C<sub>19</sub>H<sub>15</sub>BBrNO<sub>2</sub> (space group P-1, no. 2) was studied in HSE, where its computed smallest valence-to-conduction band separation at the same k-point equals 2.73 eV and its computed E<sub>g</sub> (with SOC) equals 2.73 eV.
Within r2SCAN+U, Sr2CoTiO6 (space group Fm-3m) is found to have a DOS effective mass m<sub>d</sub>* of the conduction band of 2.1 m₀, an effective conduction band density of states (300 K) of 7.7e+19 cm^-3, a ΔE to next CB (same spin) of 0.09 eV, a hole eff. mass of 1.8 m₀, a m<sub>h</sub>* (DOS) of 4.1 m₀ and an effective valence band density of states (300 K) of 2.1e+20 cm^-3.
LaYAu2 (space group P4/mmm) was studied in r²SCAN, where its mean La Bader volume equals 21.6 Å^3, its mean Y Bader volume equals 16.6 Å^3 and its mean Au Bader volume equals 30.8 Å^3.
CaGaInPt (space group C2/m, no. 12) was studied in r²SCAN, where its mean Ca Bader volume equals 13.8 Å^3, its mean Pt Bader volume equals 26.9 Å^3, its mean In Bader volume equals 24.2 Å^3 and its mean Ga Bader volume equals 18.7 Å^3.